## adsorbed AsH₃ on bare Cu(111), molecularly adsorbed at 1.14 per nm²
r²SCAN+rVV10 results
deformation energy of the substrate: 0.03 eV
molecular deformation energy on adsorption: 0.05 eV
interaction term of the adsorption energy, with adsorbate and surface in their deformed geometries: -0.82 eV
E_c^nl contribution to E_ads: -0.23 eV
ΔZPE_ads: 0.05 eV
highest harmonic vibrational frequency of the adsorbate: 2206 cm⁻¹

## TaBr₅ adsorbed on hydroxylated α-Al₂O₃(0001) with 15.3 × 10¹⁴ bridging OH per cm², molecularly adsorbed at 0.73 per nm²
r²SCAN+rVV10 results
remark: at best metastable, as a reacted form is lower in r2SCAN+rVV10; a bond of the surface opens
deformation energy of the substrate: 2.38 eV
molecular deformation energy on adsorption: 1.18 eV
interaction term of the adsorption energy, with adsorbate and surface in their deformed geometries: -4.78 eV
E_c^nl contribution to E_ads: -0.57 eV
ΔZPE_ads: 0.01 eV
highest harmonic vibrational frequency of the adsorbate: 243 cm⁻¹

## SiH3(NiPr2) adsorbed on bare monoclinic HfO2(-111), coverage 0.76 per nm², intact
r²SCAN+rVV10 results
remark: at best metastable, as a reacted form is lower in r2SCAN+rVV10
deformation energy of the substrate: 0.78 eV
molecular deformation energy on adsorption: 1.78 eV
interaction term of the adsorption energy, with adsorbate and surface in their deformed geometries: -3.93 eV
E_c^nl contribution to E_ads: -0.72 eV

## NH₃ adsorption on chlorinated rutile-phase TiO₂(110) (2.6 Cl_t and 2.6 Cl_br per nm²), molecularly adsorbed at 0.87 per nm²
r²SCAN+rVV10 results
deformation energy of the substrate: 0.33 eV
molecular deformation energy on adsorption: 0.01 eV
interaction term of the adsorption energy, with adsorbate and surface in their deformed geometries: -1.95 eV
E_c^nl contribution to E_ads: -0.20 eV
ΔZPE_ads: 0.13 eV
highest harmonic vibrational frequency of the adsorbate: 3550 cm⁻¹

## SiF₂ on mono-Cl-terminated Si(100)-(2×1), both dimer atoms carrying one Cl each, molecularly adsorbed at 0.85 per nm²
r²SCAN+rVV10 results
remark: at best metastable, as a reacted form is lower in r2SCAN+rVV10
deformation energy of the substrate: 0.00 eV
molecular deformation energy on adsorption: 0.00 eV
interaction term of the adsorption energy, with adsorbate and surface in their deformed geometries: -0.21 eV
E_c^nl contribution to E_ads: -0.12 eV
ΔZPE_ads: 0.02 eV
highest harmonic vibrational frequency of the adsorbate: 848 cm⁻¹

## NH₃ on the fluorinated β-Ga₂O₃(010) surface carrying 2.9 terminal and 8.7 bridging F atoms per nm², molecularly adsorbed at 0.73 per nm²
r²SCAN+rVV10 results
remark: the surface is metastable, as it has a lower form; a bond of the surface opens
deformation energy of the substrate: 0.73 eV
molecular deformation energy on adsorption: 0.03 eV
interaction term of the adsorption energy, with adsorbate and surface in their deformed geometries: -2.96 eV
E_c^nl contribution to E_ads: -0.12 eV
ΔZPE_ads: 0.16 eV
highest harmonic vibrational frequency of the adsorbate: 3569 cm⁻¹

## adsorbed N₂O on bare Pt(111), molecularly adsorbed at 0.94 per nm²
r²SCAN+rVV10 results
remark: at best metastable, as a reacted form is lower in r2SCAN+rVV10
deformation energy of the substrate: 0.00 eV
molecular deformation energy on adsorption: 0.00 eV
interaction term of the adsorption energy, with adsorbate and surface in their deformed geometries: -0.29 eV
E_c^nl contribution to E_ads: -0.19 eV
ΔZPE_ads: 0.01 eV
highest harmonic vibrational frequency of the adsorbate: 2310 cm⁻¹

## CF₄ on OH-terminated 4H-SiC(0001), all top-layer Si dangling bonds capped by OH, molecularly adsorbed at 1.02 per nm²
r²SCAN+rVV10 results
remark: an idealized termination
deformation energy of the substrate: 0.00 eV
molecular deformation energy on adsorption: 0.00 eV
interaction term of the adsorption energy, with adsorbate and surface in their deformed geometries: -0.23 eV
E_c^nl contribution to E_ads: -0.15 eV
ΔZPE_ads: 0.01 eV
highest harmonic vibrational frequency of the adsorbate: 1239 cm⁻¹

## H₂O adsorbed on fluorinated wurtzite ZnO(0001), with 5.6 bridging F per nm², molecularly adsorbed at 0.92 per nm²
r²SCAN+rVV10 results
remark: the slab has an unscreened polarization field; a bond of the surface opens
deformation energy of the substrate: 0.40 eV
molecular deformation energy on adsorption: 0.03 eV
interaction term of the adsorption energy, with adsorbate and surface in their deformed geometries: -1.58 eV
E_c^nl contribution to E_ads: -0.11 eV
ΔZPE_ads: 0.13 eV
highest harmonic vibrational frequency of the adsorbate: 3459 cm⁻¹

## adsorbed HCl on bare Al(111), molecularly adsorbed at 0.91 per nm²
r²SCAN+rVV10 results
remark: at best metastable, as a reacted form is lower in r2SCAN+rVV10
deformation energy of the substrate: 0.00 eV
molecular deformation energy on adsorption: 0.01 eV
interaction term of the adsorption energy, with adsorbate and surface in their deformed geometries: -0.20 eV
E_c^nl contribution to E_ads: -0.08 eV
ΔZPE_ads: 0.00 eV
highest harmonic vibrational frequency of the adsorbate: 2635 cm⁻¹

## InCl₃ adsorbed on the α-cristobalite SiO₂ (101) surface (4.9 single silanols nm⁻²), molecularly adsorbed at 0.61 per nm²
r²SCAN+rVV10 results
deformation energy of the substrate: 0.28 eV
molecular deformation energy on adsorption: 0.16 eV
interaction term of the adsorption energy, with adsorbate and surface in their deformed geometries: -1.77 eV
E_c^nl contribution to E_ads: -0.25 eV
ΔZPE_ads: 0.02 eV
highest harmonic vibrational frequency of the adsorbate: 378 cm⁻¹

## NMe3 adsorbed on TiN(111), with a full layer of NH in the places of the next N, molecularly adsorbed at 1.08 per nm²
r²SCAN+rVV10 results
remark: an idealized termination
deformation energy of the substrate: 0.01 eV
molecular deformation energy on adsorption: 0.00 eV
interaction term of the adsorption energy, with adsorbate and surface in their deformed geometries: -0.45 eV
E_c^nl contribution to E_ads: -0.28 eV

## adsorbed SiH₂ on bare Rh(111), molecularly adsorbed at 1.01 per nm²
r²SCAN+rVV10 results
remark: partly dissociated, with a bond stretched by over 18%; at best metastable, as a reacted form is lower in r2SCAN+rVV10
deformation energy of the substrate: 0.21 eV
molecular deformation energy on adsorption: 0.98 eV
interaction term of the adsorption energy, with adsorbate and surface in their deformed geometries: -5.98 eV
E_c^nl contribution to E_ads: -0.27 eV
ΔZPE_ads: 0.05 eV
highest harmonic vibrational frequency of the adsorbate: 1725 cm⁻¹

## H₂O₂ on an initially clean (010) face of NiSi, orthorhombic Pnma cell, shortest axis b, molecularly adsorbed at 0.89 per nm²
r²SCAN+rVV10 results
remark: the thin slab distorts; the surface is metastable, as it has a lower form; at best metastable, as a reacted form is lower in r2SCAN+rVV10
deformation energy of the substrate: 0.04 eV
molecular deformation energy on adsorption: 0.11 eV
interaction term of the adsorption energy, with adsorbate and surface in their deformed geometries: -1.09 eV
E_c^nl contribution to E_ads: -0.19 eV
ΔZPE_ads: -0.02 eV
highest harmonic vibrational frequency of the adsorbate: 3188 cm⁻¹

## atomic Br adsorbed on clean Ru(0001), adsorbate density 0.99 nm^-2
r²SCAN+rVV10 results
deformation energy of the substrate: 0.04 eV
interaction term of the adsorption energy, with adsorbate and surface in their deformed geometries: -4.01 eV
E_c^nl contribution to E_ads: -0.24 eV
ΔZPE_ads: 0.02 eV
highest harmonic vibrational frequency of the adsorbate: 226 cm⁻¹

## atomic Cl adsorbed on bare hexagonal La2O3(0001), adsorbate density 0.83 nm^-2
r²SCAN+rVV10 results
deformation energy of the substrate: 2.27 eV
interaction term of the adsorption energy, with adsorbate and surface in their deformed geometries: -4.17 eV
E_c^nl contribution to E_ads: -0.11 eV
ΔZPE_ads: 0.02 eV
highest harmonic vibrational frequency of the adsorbate: 193 cm⁻¹